First-principles data

With PBEsol ΔSCF on r²SCAN+rVV10 geometries, we obtain for a C atom (bonded to H, C and N, and to Ni of the surface) of intact adsorbed pyrrole on clean NiSi(010) surface (indexed in Pnma with b as the shortest axis) (coverage 0.89 per nm²) (remark: its lab check passed, but had no case like this; the thin slab distorts; the surface is metastable, as it has a lower form) a BE(C 1s) relative to the Fermi edge with single-line experimental calibration of 285.53 eV.
Calculations on a C atom (in C9H24HfN3; bonded to 3 H and C; one of 3 alike) of the adsorbed product of the step O-H* + Hf(NEtMe)4 → O-Hf(NEtMe)3* + HNEtMe on hydroxylated m-ZrO2(-111) termination (per nm²: 2.3 terminal OH, 2.3 μ-OH, 2.3 H2O) (coverage 0.75 per nm²) with PBEsol ΔSCF on r²SCAN+rVV10 geometries (remark: its lab check passed, but had no case like this; the product may have lower forms) yield a C 1s core ionization energy (relative to the vacuum level of the surface with no adsorbate, calibrated using one experimental peak) of 289.52 eV.
With HSE06 ΔSCF on r²SCAN+rVV10 geometries, we obtain for a C atom (bonded to O and Mo; one of 5 alike) of intact adsorbed Mo(CO)6 on clean β-Ga2O3(010) slab (coverage 0.73 per nm²) (remark: its lab check passed, but had no case like this; the surface is metastable, as it has a lower form; less sure, as electrons probably drifted into a level that the hole pulls down) a C 1s core ionization energy (relative to the vacuum level of the surface with no adsorbate, calibrated using one experimental peak) of 293.87 eV.
Calculations on a C atom (bonded to 2 H, N and C; C-N 1.46 Å, C-C 1.53 Å; one of 3 alike) of intact adsorbed Hf(NEtMe)4 on fluorinated (-111) surface of monoclinic HfO2 with 18.3 F atoms per nm² (coverage 0.76 per nm²) with HSE06 ΔSCF on r²SCAN+rVV10 geometries (remark: its lab check passed, but had no case like this; the surface is metastable, as it has a lower form; a bond of the surface opens) yield a C 1s core ionization energy (relative to the vacuum level of the surface with no adsorbate, calibrated using one experimental peak) of 291.72 eV.